First-principles data

compound; symmetry; case; theory; result
Mg2RhZr; P4mm, #99; neutral missing magnesium atom (13-fold site), 32 atoms per supercell; DFT (PBEsol); near-Fermi-level density of states (DOS, window half-width ≈ 0.4 eV) 0.721 states/eV per atom
ordered Si0.5Sn0.375Ge0.125; P-43m, #215; carbon replacing germanium, 1 of 4 replaced; revTPSS; near-Fermi-level density of states (DOS, window half-width ≈ 0.4 eV) 0.077 states/eV per atom
MgCu6Si2; P4/mmm; neutral Mg interstitial, 36-atom cell; rMS-RPBEl; near-Fermi-level density of states (DOS, window half-width ≈ 0.4 eV) 0.280 states/eV per atom
ordered Hf0.5Ti0.5Rh3; P4/mmm, #123; neutral missing hafnium atom, 32 atoms per supercell; HSE06 hybrid DFT; near-Fermi-level density of states (DOS, window half-width ≈ 0.4 eV) 0.651 states/eV per atom
La8Pd5Pt; I-4, #82; lithium replacing palladium (site 1 of 2), 1 of 10 replaced; OFR2; near-Fermi-level density of states (DOS, window half-width ≈ 0.4 eV) 1.048 states/eV per atom
RhAl5; I4/mcm; Ag substituting for Rh, 12.5% Ag; DFT (PBEsol); near-Fermi-level density of states (DOS, window half-width ≈ 0.4 eV) 0.334 states/eV per atom
Ca3Cu3Zn8; C2/m, #12; neutral missing zinc atom (5-fold site), 28 atoms per supercell; DFT-LDA; near-Fermi-level density of states (DOS, window half-width ≈ 0.4 eV) 0.447 states/eV per atom
Ba6NiPt; P-31c, #163; -; BEEF-vdW; near-Fermi-level density of states (DOS, window half-width ≈ 0.4 eV) 0.876 states/eV per atom
MoS3TaTe; P2/m, #10; -; HSE06 hybrid DFT; near-Fermi-level density of states (DOS, window half-width ≈ 0.4 eV) 0.336 states/eV per atom
L12-ordered Au3Cu; -; chromium replacing gold, 8.33% Cr doping; HSE06 hybrid DFT; "near-Fermi-level density of states (DOS, window half-width ≈ 0.4 eV) 0.217 states/eV per atom; DOS spin polarization near E_F -2.83 %; cell spin magnetic moment 4.424 Bohr magnetons; maximum site-projected spin moment 4.041 Bohr magnetons"
Hf5TiCN5; Pm; -; r2SCAN-L; near-Fermi-level density of states (DOS, window half-width ≈ 0.4 eV) 0.317 states/eV per atom
AlGaGe2Mn2; Imma, #74; -; DFT (PBEsol); "near-Fermi-level density of states (DOS, window half-width ≈ 0.4 eV) 0.545 states/eV per atom; DOS spin polarization near E_F -42.11 %; G_VRH 65.77 GPa; E_Hill 170.1 GPa; Γ-point frequency of the computational cell's topmost phonon branch 348.3 cm-1; maximum site-projected spin moment 1.704 Bohr magnetons"
Al3Hf3PdRh2; P31m, #157; neutral rhodium antisite on the aluminum site, 27 atoms per supercell; r2SCAN meta-GGA; near-Fermi-level density of states (DOS, window half-width ≈ 0.4 eV) 0.538 states/eV per atom
LaRu2Si2Y; P4mm, #99; strontium replacing lanthanum, 12.5% Sr doping; DFT (PBEsol); near-Fermi-level density of states (DOS, window half-width ≈ 0.4 eV) 0.667 states/eV per atom
FeIr3; P4/mmm, #123; bismuth replacing iridium (site 2 of 2), 1 of 24 replaced; PBEsol+SOC; "near-Fermi-level density of states (DOS, window half-width ≈ 0.4 eV) 1.093 states/eV per atom; maximum site-projected spin moment 2.403 Bohr magnetons; highest atom-resolved orbital moment m_L in absolute value 0.103 Bohr magnetons"
AgMgY; P-62m, #189; -; HSE12; near-Fermi-level density of states (DOS, window half-width ≈ 0.4 eV) 0.602 states/eV per atom